Computed values

Within DFT-PBEsol, ordered Si1.5Ge1.5N4 in Pm is found to have a lattice constant a of 7.815 Å, a lattice constant b of 2.995 Å and a lattice constant c of 7.845 Å.

ordered Sn0.1Si0.4Ge0.5 in Cm was studied in HSE06@PBE, where its computed widest gap near the Fermi level equals 0.857 eV and its computed gap between filled and empty levels equals 0.857 eV.

The (100) surface of matlockite-type BaFCl in P4/nmm (4.4 Å film) was studied in DFT-PBE, where its mean distance to the nearest neighbour equals 2.736 Å, its distance between the film's outermost nuclei equals 3.036 Å and its shortest distance between two atoms equals 2.578 Å.

Within DFT-PBE, a Mo substitutional on W in WSeTe in P6_3mc (under -1.5% of biaxial strain in the (0001) plane, 1 in 8) is found to have a computed widest gap near the Fermi level of 0.769 eV and a computed gap between filled and empty levels of 0.769 eV.

Ni2LaGe2 in I4/mmm was studied in DFT-PBEsol, where its lattice constant a equals 4.154 Å and its lattice constant c equals 9.785 Å. Experimentally, it has a = 4.187, c = 9.918 Å (CeAl2Ga2 type).

Within DFT-PBEsol, a (1 1 0)-oriented surface of AlGaInP3 in C222_1 (15.9 Å film) is found to have a surface energy of 1.3 J/m².

Within PET-OMat-S (machine-learned potential), a neutral S vacancy (next to 3 Mo) in Mo3TaS6Se2 in Imm2 (24-atom cell, from the pure elements) (remark: doubtful: it includes the strain energy of another functional's geometry) is found to have a formation energy of 3.0 eV.

Within DFT-PBE, a neutral Ga vacancy (site 1 of 2) in ScGa2AlO6 in R3 (40-atom cell, from the pure elements) is found to have a formation energy of 8.7 eV.

The (001) surface of rutile HfO2 in P42/mnm (6.4 Å film) was studied in DFT (LDA), where its electron affinity equals 2.7 eV. In the lab, HfO2 (phase not stated) shows an electron affinity of 2.7 eV.

A two-dimensional structure of VHfTe4 in P2/m (2 layers) was studied in LDA (VWN), where its density of states within about 0.2 eV of the Fermi level equals 0.584 states/eV per atom, its spin polarisation near the Fermi level equals 49.88 % and its largest spin moment on one atom equals 1.225 μB.

Within PBE+D3(BJ), a Br substitutional on S (next to 3 Sb) in a sheet of Bi2Sb2S3Te3 (1 in 6) is found to have a computed widest gap near the Fermi level of 0.714 eV and a computed gap between filled and empty levels of 0.000 eV.

A F substitutional on O (2-fold site) in VInO3 in R32 (16.7% F) was studied in DFT-PBE, where its lattice constant a equals 5.452 Å, its lattice constant c equals 14.16 Å, its mean distance from the doped site to its 2 nearest neighbours equals 2.157 Å and its change in volume per atom equals 4.934 %.

A neutral Sc-on-Ga antisite defect in ordered Sc0.5Ga0.5N in R-3m (28-atom cell, from the pure elements) was studied in DFT-PBE (remark: doubtful: it includes the strain energy of another functional's geometry), where its formation energy equals -3.6 eV.

Within MACE-MPA-0+D3(BJ) (machine-learned potential), Hf4Cu2LiNaSe10 in Amm2 is found to have an elastic Debye temperature of 203.8 K.

Within DFT-PBE, a (1 0 0)-oriented surface of VTiO4 in Cmmm (6.4 Å film) is found to have a largest spin moment on one atom of 0.967 μB.

Within DFT (LDA), a (11-20)-oriented surface of manganese bismuthide (MnBi) in P6_3/mmc (6.3 Å film) (remark: doubtful: it includes the strain energy of another functional's geometry) is found to have a surface energy of 1.1 J/m².